DFT results

Crystal & System & Theory & Remark & Result \\
\hline
gas-phase ion-pair formation e⁻ + SiPh(OMe)3 → SiPh(OMe)2⁺ + OCH3⁻ + e⁻ & - & ωB97M-V//ωB97X-D3(BJ) & not checked against measurements & thermochemical threshold energy at 0 K 9.38 eV \\
gas-phase reaction Al(N(CH3)2)2(MeCp) → Al(N(CH3)2)2 + MeCp & - & r2SCAN+rVV10//PBE0-D3(BJ) & not checked against measurements & reaction enthalpy at 298 K 293.2 kJ/mol \\
α-cristobalite SiO$_{2}$(101) with 4.9 single Si-OH groups per nm² & reaction O-HfBr3* + H2S → O-HfBr2(SH)* + HBr (co-reactant's ligand exchange; following O-H* + HfBr4 → O-HfBr3* + HBr; the grafted Hf is bonded to one O and one OH of the surface), 1.63 nm² cell & RPBE//r2SCAN+rVV10 & not checked against measurements & adsorption energy before reaction (negative if bound) 0.02 eV; reaction energy (from the separated reactants to the separated products) 0.64 eV; reaction energy (from the separated reactants to the separated products, at the best site found) 0.54 eV; reaction energy (from the separated reactants to the adsorbed products, before desorption) 0.63 eV; desorption energy of the gaseous product 0.00 eV \\
shorted FeCAP made of (001)-oriented Pca21 Hf$_{0.5}$Zr$_{0.5}$O$_{2}$ and Rh(110) electrodes & 8 cation planes thick, ordered alloy, fcc Rh strained to fit the film, abrupt single-domain model, polarization counted from cubic fluorite, polarized from bottom to top, with one O moved from the film's outermost layer into the electrode at the top interface, one per 79 Å², neutral cell, planes counted from the interface that the polarization points away from & r2SCAN+rVV10 & not checked against measurements & defect-induced band shift relative to the Fermi level in cation plane 1 -0.10 eV; defect-induced band shift relative to the Fermi level in cation plane 2 -0.15 eV; defect-induced band shift relative to the Fermi level in cation plane 3 -0.23 eV; defect-induced band shift relative to the Fermi level in cation plane 4 -0.31 eV; defect-induced band shift relative to the Fermi level in cation plane 5 -0.38 eV; defect-induced band shift relative to the Fermi level in cation plane 6 -0.44 eV \\